r2SCAN (VASP) run on hexagonal silicon (P63/mmc, hexagonal), Sn_Si at the (0001) I3 (T2) stacking fault, charge 0 finished: ΔV_rel at a site remote from the fault plane = 11.1 Å³
HSE run on monoclinic hafnium oxide, C on the O site neighboring Mg on the Hf site (CO–MgHf), in its lowest form at each charge (remark: not checked against measurements) finished: relaxation volume in charge state 0 = 1.4 Å³
GGA-PBEsol run on 4H-silicon carbide, Ga on the Si site neighboring a vacancy on the Si sublattice (GaSi–VSi), in the lowest form on its migration path (remark: a rival form or path lies close; the pair may not be bound; not checked against measurements) finished: relaxation volume in charge state -1 with the Fermi level at the valence band maximum = -5.5 Å³, relaxation volume in charge state -1 with the Fermi level at the conduction band minimum = -5.7 Å³
DD-r2SCAN run on 2H-aluminum nitride, Na on the Al site (NaAl), in its lowest form at each charge (remark: not checked against measurements) finished: relaxation volume in charge state 0 = 9.6 Å³, strain derivative of the formation energy in charge state 0 under tensile biaxial strain in the (001) plane = -201 meV/%, minimum ∂E_form/∂ε over orientations, uniaxial tension along [100] with lateral relaxation, charge state 0 = -73 meV/%, dE_f/dε for uniaxial stress ∥ [100] (ε > 0 in tension, q = 0, max. over orientations) = -71 meV/%